| Crystal | System | Method | Remark | Initial-state In 1s binding energy relative to the average for indium in the defect-free film [eV] | Initial-state ΔBE(In 1s) vs. the same atom without the defect [eV] |
|---|---|---|---|---|---|
| amorphous InZnO_x (In/Zn = 2/1) | In atom (bonded to 6 O; 3.86 Å from the defect) at an O vacancy (charge +2; the missing O was bonded to 4 In; nearest metals In at 2.1 Å, In at 2.3 Å, In at 2.5 Å, In at 2.6 Å and In at 3.3 Å) | r²SCAN | not checked against measurements; a learned potential made the glass; without the cell's charged background, about 0.2 eV higher per unit of positive charge; with the core hole its sign may differ | 0.14 | 0.12 |